Formula, Space group, Functional, Remark, Result
Cu3O4, "P-1, triclinic", r2SCAN, the magnetic order is undecided, maximum local magnetic moment 0.35 μB; μ0M 0.14 T; abs(P(EF)) 63 %
Y2AuAlO5, "P-6m2, hexagonal", r2SCAN, -, electron density-of-states effective mass 0.51 m_e; DOS effective mass md* for holes 7.79 m_e; smallest vertical gap to the next band up among states near the conduction band edge 1.03 eV; lightest principal electron mass 0.50 m_e; heaviest principal electron mass 0.54 m_e; absolute CBM offset between spin channels 0.00 eV
Ti6ReOs4Bi, P4/mmm, r2SCAN, -, enthalpy of formation -0.56 eV/atom
CaRh2Ga2, "Fddd, orthorhombic", r2SCAN, -, bulk modulus B0 91 GPa
CuTcO4, P-43m, r²SCAN+U+rVV10, -, shear modulus 22 GPa; Young's modulus (Y) 60 GPa
Ni7CuSi4, "Pm, monoclinic", r2SCAN, -, ρ 7.54 g/cc; decomposition energy ΔEd (compound minus competing phases) 11 meV per atom; E_coh 5.06 eV/atom; DOS at the Fermi level 0.41 per eV per atom
GdMgZn2N16H32Cl8, "C2/m, monoclinic", r²SCAN+rVV10, -, total magnetic moment per atom 0.00 μB per atom
LaBiO4, "P2/c, monoclinic", r2SCAN, -, shear modulus 51 GPa; Young's modulus (Y) 133 GPa